At the PBE+D3(BJ) level, InGaCdO4 (space group R3m) (shear strain of +6.75% between the [1-100] and [11-20] directions) (remark: doubtful: differences from other cells or methods may come from unequal k-meshes, smearings or other settings) shows a CBM effective mass of 0.14 mₑ. According to rev-vdW-DF2, Al3Ta3N8 (space group Pm) has a CBM effective mass of 0.99 mₑ. At the SCAN level, Al3AsSb2 (space group I-4m2) shows a CBM effective mass of 0.17 mₑ. According to revPBE, K2N2O3S3 (space group Pm) has a CBM effective mass of 1.36 mₑ. At the DFT (PBEsol) level, ScSn2TaO6 (space group Amm2) shows a CBM effective mass of 0.36 mₑ. According to revPBE, CsNaF2 (space group R-3m) ((0001) in-plane biaxial strain of +1.5%, no out-of-plane cell relaxation) has a CBM effective mass of 0.47 mₑ. According to DFT (PBE), Sr2HfSnO6 (space group Fm-3m) has a CBM effective mass of 0.35 mₑ. At the DFT (r2SCAN) level, PbSi5N8 (space group R-3m) shows a CBM effective mass of 0.30 mₑ. At the DFT (PBE) level, WMoSSe3 (space group Cm) (remark: doubtful) shows a CBM effective mass of 0.56 mₑ. At the mBJ level, Sr3O2Se (space group P-3m1) shows a CBM effective mass of 0.52 mₑ. At the DFT (PBEsol) level, Na2SnTeO6 (space group R-3) shows a CBM effective mass of 0.54 mₑ. At the rev-vdW-DF2 level, Hg2ClI (space group I4mm) shows a CBM effective mass of 0.31 mₑ.